Computed values

r2SCAN meta-GGA run on Ru2TaIn (100) surface (space group Fm-3m, No. 225) finished: work function = 3.6 eV
r2SCAN meta-GGA run on Ni5Te3 (001) surface (space group Pmmn, No. 59), NSP calculation finished: work function = 4.4 eV
r2SCAN meta-GGA run on KSc2OTe2 (space group P4/mmm), (001) surface finished: work function = 1.3 eV
r2SCAN meta-GGA run on ScTi2Mo2Tc2 (02-21) surface (space group R-3m, No. 166) finished: work function = 3.6 eV
r2SCAN meta-GGA run on La2Tm3Ru2 (space group P-1), (01-1) surface finished: work function = 2.6 eV
r2SCAN meta-GGA run on La4GeS2 (001) surface (space group Cmcm, No. 63) finished: work function = 2.6 eV
r2SCAN meta-GGA run on Ni5AlGe (001) surface (space group P4/mmm, No. 123) finished: work function = 5.0 eV
r2SCAN meta-GGA run on B2 MnNi (211) surface finished: work function = 4.2 eV